Calculated properties

trigonal Pd6NiAu2Sn6 [No. 156] by r²SCAN+SOC -> average DOS within approximately ±0.4 eV of the Fermi level 0.374 states/eV per atom
marcasite-type RuN2, (001) surface plane, 5.3 Å thick film by optPBE-vdW -> specific surface energy 1.60 J/m2
Ba2BiTaO6 [R-3], Re substituting for Ta, 1 in 4 by r2SCAN -> total magnetic moment per cell 2 μ_B
YSi2, (10-11) thin film, thickness ~8 Å, Ga replacing the outermost Si atoms by PBEsol -> mean NN distance 2.591 angstrom, thickness t measured between outermost atomic centres 6.481 angstrom, nearest-neighbour separation between a substitutional atom and the host film 2.438 angstrom